Calculated properties

PBEsol predicts that GaPt3Ag12 (space group Im-3m) has an E_form of -0.01 eV/atom.
r2SCAN gives Pt3O4 (space group Pm-3n, no. 223) an E_form of -0.57 eV/atom. Experimentally, Pt3O4 (phase not stated) has a formation enthalpy of -39 kcal/mol (298 K).
MACE-MPA-0 (machine-learned potential) predicts that HgPbGe4Se4Te2 (space group Cm) has an E_form of -0.21 eV/atom.
PET-MAD-S 1.6 (machine-learned potential) gives Ti3Si5C8 (space group R3m, no. 160) an E_form of -0.27 eV/atom.
LDA predicts that SrHSBr (space group P6_3mc, no. 186) (remark: doubtful: it includes the strain energy of another functional's geometry) has an E_form of -1.54 eV/atom.
HSE06 predicts that AgCuGa2Se4 (space group Amm2, no. 38) has an E_form of -0.57 eV/atom.
HSE06 predicts that Ni6AuZn5 (space group P2/m, no. 10) (remark: doubtful: it includes the strain energy of another functional's geometry) has an E_form of -0.19 eV/atom.
AM05 gives ordered Mg0.5Hg0.25Zn0.25Te (space group P3m1, no. 156) (remark: doubtful: it includes the strain energy of another functional's geometry) an E_form of -0.50 eV/atom.
MACE-MPA-0 (machine-learned potential) gives BaAgZn2 (space group R-3m, no. 166) an E_form of -0.21 eV/atom.
PET-MAD-S 1.6 (machine-learned potential) gives ordered V2Al0.5Ga2.5 (space group P1, no. 1) an E_form of -0.20 eV/atom.
HSE06 predicts that Hf4NbZn5 (space group P4/mmm, no. 123) (remark: doubtful: it includes the strain energy of another functional's geometry) has an E_form of -0.13 eV/atom.
PBEsol predicts that ordered In0.5GaAl0.5O3 (space group C2/c, no. 15) has an E_form of -2.12 eV/atom.
r2SCAN predicts that Ta2NbRu2Cu (space group P4mm, no. 99) has an E_form of -0.17 eV/atom.
MACE-MPA-0 (machine-learned potential) predicts that Zn3CdHg2O6 (space group Cm, no. 8) has an E_form of -1.03 eV/atom.
HSE06 predicts that Ti6CuAlGa (space group P-6, no. 174) has an E_form of -0.22 eV/atom.
PBEsol gives ScIrGa2 (space group P2_1/m, no. 11) an E_form of -0.74 eV/atom.
PBEsol gives Sc2NiGa (space group P4/mmm, no. 123) an E_form of -0.59 eV/atom.
rev-vdW-DF2 predicts that InSb2Te4 (space group R-3m, no. 166) has an E_form of -0.16 eV/atom.
r2SCAN-L gives TaW4Ir5 (space group P4/mmm, no. 123) (remark: doubtful: it includes the strain energy of another functional's geometry) an E_form of -0.32 eV/atom.
PBEsol predicts that ordered CdS0.6Se0.4 (space group Immm, no. 71) has an E_form of -0.51 eV/atom.
r2SCAN gives BiInS3 (space group Pnma, no. 62) an E_form of -0.62 eV/atom.
r2SCAN+D3(BJ)-ATM gives Sc2BiO2 (space group I4/mmm, no. 139) an E_form of -2.82 eV/atom.
rev-vdW-DF2 gives MgSc2Ir (space group P4/mmm, no. 123) (remark: doubtful: it includes the strain energy of another functional's geometry) an E_form of -0.56 eV/atom.
HSE06 predicts that ordered CdS0.8Se0.2 (space group I-4, no. 82) has an E_form of -0.78 eV/atom.
PBEsol predicts that Ag6Ni2RhAu3 (space group Cmmm) has an E_form of 0.13 eV/atom.
r2SCAN gives Hf3Zr2WSi6C12 (space group P31m, no. 157) an E_form of -0.14 eV/atom.
r2SCAN gives ordered PbSnS1.5Se0.5 (space group P4mm, no. 99) an E_form of -0.54 eV/atom.
r2SCAN gives Cr3Co (space group Cmcm, no. 63) (remark: doubtful: it includes the strain energy of another functional's geometry) an E_form of 0.17 eV/atom.
rSCAN predicts that TaV3Fe4P4 (space group Pm, no. 6) (remark: doubtful: it includes the strain energy of another functional's geometry) has an E_form of -0.74 eV/atom.
r2SCAN+rVV10 gives ordered Sn0.8Ge0.2SSe (space group Cm, no. 8) an E_form of -0.44 eV/atom.
WC predicts that Cs2MgI4 (space group I4/mmm, no. 139) has an E_form of -1.52 eV/atom.
r2SCAN predicts that La2YIn3SeS5 (space group Cm, no. 8) has an E_form of -1.62 eV/atom.